Simulation summary

Crystal & Space group & Case & Functional & Remark & Substitution energy E$_{sub}$ [eV] \\
\hline
barium hexafluorostannate & R$\bar{3}$, no. 148 & substitutional bismuth on the tin site, 1 in every 4 substituted & PBE+D3 & doubtful: it includes the strain energy of another functional's geometry & 2.75 \\
C11b Cr$_{2}$Al & - & substitutional lead on the aluminum site, 1 in every 9 substituted & LDA & doubtful: it includes the strain energy of another functional's geometry & 2.44 \\
A15 Nb3Ge & Pm-3n & As substituting for Ge, 1 in 8 & PBEsol & - & -0.34 \\
MgCu2-type HfMo$_{2}$ & - & substitutional rhenium on the molybdenum site, 1 in every 16 substituted & PBEsol & - & -0.44 \\
In2Ga2SSe3 & P3m1 & Cd substituting for Ga (site 2 of 2), 1 in 8 & r2SCAN+rVV10 & - & 0.88 \\
ordered Ge$_{0.75}$Si$_{0.25}$O$_{2}$ & C2, no. 5 & substitutional antimony on the germanium site (site 2 of 2), 1 in every 6 substituted & PBE & doubtful: it includes the strain energy of another functional's geometry & 2.68 \\
ordered Cd$_{0.5}$Zn$_{0.5}$S & P3m1, no. 156 & substitutional bromine on the sulfur site (next to 1 Cd and 3 Zn), 1 in every 18 substituted & LDA & doubtful: it includes the strain energy of another functional's geometry & 1.38 \\
ordered Hf$_{0.25}$Zr$_{0.75}$N & Pm$\bar{3}$m, no. 221 & substitutional tantalum on the hafnium site, 1 in every 4 substituted & rev-vdW-DF2 & doubtful: it includes the strain energy of another functional's geometry & 1.78 \\
ordered Al$_{0.75}$In$_{0.25}$ & I4/mmm, no. 139 & substitutional tin on the aluminum site (site 2 of 2), 1 in every 24 substituted & PBE & doubtful: it includes the strain energy of another functional's geometry & 0.38 \\
PbSnSe$_{2}$ & P1, no. 1 & substitutional bismuth on the lead site (site 1 of 3), 1 in every 6 substituted & PET-OMAD-S (machine-learned potential) & - & 0.56 \\
Al$_{7}$P$_{2}$As$_{2}$Sb$_{3}$ & Cm, no. 8 & substitutional germanium on the arsenic site (site 1 of 2), 1 in every 6 substituted & PET-OMat-S (machine-learned potential) & - & 1.44 \\
Mg$_{2}$CdZnTe$_{4}$ & P3m1, no. 156 & substitutional aluminum on the cadmium site, 1 in every 4 substituted & WC & doubtful: it includes the strain energy of another functional's geometry & 0.95 \\
ordered GaAs$_{0.75}$P$_{0.25}$ & P$\bar{4}$3m, no. 215 & substitutional silicon on the phosphorus site, 1 in every 4 substituted & SCAN & doubtful: it includes the strain energy of another functional's geometry & 1.61 \\
Au4SnBi & R3 & In substituting for Bi, 1 in 4 & MACE-MPA-0 (machine-learned potential) & - & -0.18 \\
YAl$_{2}$Ge$_{2}$ & P$\bar{3}$m1, no. 164 & substitutional arsenic on the germanium site, 1 in every 12 substituted & PET-MAD-S 1.6 (machine-learned potential) & - & -0.21 \\
ordered Hf$_{0.5}$Ti$_{0.5}$Si & Pmc2$_{1}$, no. 26 & substitutional vanadium on the titanium site, 1 in every 8 substituted & AM05 & doubtful: it includes the strain energy of another functional's geometry & 1.05 \\